{"compound": "C18H12BrN3O3", "space_group": "P-1", "method": "DD-PBE0+SOC", "calculated direct band gap [eV]": 4.248}
{"compound": "Ba2VO4", "space_group": "I4/mmm", "method": "r2SCAN", "volume [A^3/atom]": 15.2}
{"compound": "Rb2AgAuCl5F", "space_group": "Fmm2", "method": "HSE06", "calculated band gap [eV]": 1.87}
{"compound": "Mn6AlGe", "space_group": "P-6m2", "method": "HSE06", "remark": "not the ground state", "calculated band gap [eV]": 0.00}
{"compound": "CsMg4PAs2", "space_group": "P4/mmm", "method": "MACE-MPA-0 (machine-learned potential)", "elastic stiffness constant C44 [GPa]": 7.35, "VRH Poisson's ratio": 0.228, "polycrystalline longitudinal elastic wave velocity vl [km s⁻¹]": 3.533, "S-wave velocity of the polycrystalline material [km s⁻¹]": 2.098, "Debye temperature from elastic wave velocities [K]": 230.8}
{"compound": "chalcopyrite cadmium tin arsenide", "system": "+1.5% biaxial strain in the (001) plane", "method": "AM05", "volume [A^3/atom]": 29.0}
{"compound": "MgAu2SiTe4", "space_group": "I-42m", "method": "r2SCAN", "calculated band gap [eV]": 0.25}
{"compound": "Ti3MoCo2Cu2", "space_group": "P4mm", "method": "HSE06", "calculated band gap [eV]": 0.00}